Calculated properties

| Crystal | Case | Method | Remark | Adsorption energy, defined as E(adsorbate/surface) − E(surface) − E(free adsorbate) [eV] |
|---|---|---|---|---|
| HfCl₄ on amorphous Al₂O₃ with 7.2 OH/nm² | coverage 0.90 per nm², intact | rev-vdW-DF2//r2SCAN+rVV10 | not checked against measurements; one small patch, and a learned potential made the glass; the surface is metastable, as it has a lower form; a bond of the surface opens | -2.15 |